Simulation summary

amorphous InGaZnO₄ with a surface OH density of 6.9 nm⁻², loss peak (mostly the O-H stretch of hydrogen-bonded OH bonded to Al and In) in the infrared difference spectrum (after less before, reacting groups only, field normal to the surface, 20 cm-1 line width) of the step O-H* + O-AlCl2* → (O)2AlCl* + HCl (earlier: AlCl3 monomer binds at O-H and loses Cl as HCl), 1.2 nm² surface cell by r²SCAN+rVV10 (remark: such values missed their lab check in r2SCAN+rVV10; one small patch, and a learned potential made the glass; other bonds also changed, which the equation doesn't show; the product may have lower forms) → harmonic normal-mode frequency 3058 cm^-1
Si(100)-(2×1):H with one H bonded to each Si of every dimer, band of the B-B stretch of BH2 bonded to B (mixed with the skeletal bend at Si bonded to B and three Si; one mode per cell) at the reacting site after the step Si-H* + B2H6 → Si-B2H5* + H2, 1.2 nm² surface cell by rev-vdW-DF2 (remark: the product may have lower forms) → harmonic normal-mode frequency 798 cm^-1
hydroxylated (101) face of α-cristobalite SiO₂ with 4.9 OH nm⁻² present as single silanols, band of the bend of OH bonded to Mo (mixed with the torsion of OH bonded to Mo; the lower in wavenumber of 2 such; one mode per cell) at the reacting site after the step O-MoCl3(OH)* + H2O → O-MoCl2(OH)2* + HCl (earlier: MoCl5 binds at O-H and loses Cl as HCl, then H2O replaces the grafted group's Cl with OH, releasing HCl), 1.6 nm² surface cell by r²SCAN+rVV10 (remark: such values missed their lab check in r2SCAN+rVV10; the product may have lower forms) → harmonic normal-mode frequency 751 cm^-1, harmonic vibrational frequency upon H-to-D isotopic substitution 556 cm^-1
4H-SiC, Sc_Si–Fᵢ, 4H polytype, charge -2, Cs symmetry, local vibrational mode: the 2nd highest of 4, mostly of atoms other than the defect's F by HSE06 at r²SCAN's lattice → mode frequency (harmonic) 1056 cm^-1